DFT results

tetragonal FeCoRh (I4mm); HSE06; calculated E_gap: 0.00 eV
AgBiNiF6 (P-31c); r2SCAN+U; number of 3d electrons per nickel atom in filled states: 8.1; Ni 3d-band center vs. VBM (occupied states): -2.82 eV; number of 2p electrons per fluorine atom in filled states: 5.7; F 2p-band center vs. VBM (occupied states): -4.09 eV
La3ScIn12 (P4/mmm); r2SCAN; width of the hyperbolic region: 0.00 eV; interband ε2 averaged over 800–2500 nm: 42
MgNiRuSn (F-43m); r2SCAN; ε2^inter(3 eV): 9.5; ε2^inter(5 eV): 7.4
Cs3Cr2Se4 (C2/c); r2SCAN+rVV10; mean atomic volume: 33.6 Å^3/atom
Gd2Au2Sn (P4/mbm); r2SCAN; logarithmic derivative of the magnetic moment with respect to volume: 0.03; hydrostatic bulk modulus: 86.7 GPa
rhombohedral MgZn6Ga8 (R-3); r2SCAN; real part of the relative permittivity at 633 nm: -38; imaginary dielectric function ε2(633 nm): 27
monoclinic Co2VTe6 (C2/m); r2SCAN+rVV10; magnitude of the V quadrupole coupling constant: 3.74 MHz; maximum vanadium nuclear quadrupole resonance (NQR) frequency: 0.738 MHz